Calculated properties

compound  case  method  effective coordination number of La  average bond length of La [Å]  effective coordination number of Zr  average bond length of Zr [Å]  effective coordination number of O  average bond length of O [Å]
polar orthorhombic (Pca21) ZrO2 with La on 6.25% of the cation sites and compensating vacancies on 1.56% of the O sites  in-plane lattice fixed to the polar phase's (111) plane at +1% biaxial strain, most stable orientation of this phase, one Zr30La2O63 special quasirandom structure  r2SCAN+rVV10  6.6  2.404  6.5  2.149  3.3  2.154